First-principles data

Compound & Space group & System & Method & Remark & Result \\
\hline
SiHCl$_3$(ads) → SiHCl$_2$(ads) + Cl(ads) on iPr-dad-precovered (0.6 nm⁻²) Ni/Si-terminated NiSi(111) & - & 1.54 nm² cell, iPr-dad: 1,4-diisopropyl-1,4-diazabutadiene & optB88-vdW//rev-vdW-DF2 & the same calculation in rev-vdW-DF2 missed its lab check on clean surfaces' barriers; the path may rise further; any barrier to entering the layer is left out; only an estimate, as no saddle converged & transition-state energy relative to the gas-phase reactant -0.28 eV \\
α-Al$_2$O$_3$ & R$\bar{3}$c, rhombohedral & aluminum self-interstitial, net magnetization 0 μB (q = +1), 1 μB (q = 0), metastable geometry for q = +1 & HISS & a lower electronic state was found; such values missed their lab check & energy released on relaxing charge state +1 from the equilibrium geometry of charge state 0 to its own 2.68 eV; Huang–Rhys factor S for relaxation in charge state +1 from the geometry of charge state 0 47; effective mode energy in charge state +1, one-dimensional +1/0 configuration coordinate 53 meV; effective mode energy in charge state 0, one-dimensional +1/0 configuration coordinate 54 meV; spectral width of the emission at T = 0 K (h⁺ capture, initial q = 0) 0.76 eV \\